{"compound": "rhombohedral Sr-Ir-Al compound SrIrAl2", "space_group": "No. 160", "method": "r2SCAN meta-GGA", "electric field gradient Vzz at Ir [×10²¹ V/m²]": 24.3, "Ir-site field-gradient asymmetry parameter": 0.00}
{"compound": "tetragonal SrAu2S2 (strontium gold sulfide)", "space_group": "No. 141", "method": "r²SCAN+rVV10", "electric field gradient Vzz at Au [×10²¹ V/m²]": -48.4, "Au-site field-gradient asymmetry parameter": 0.34}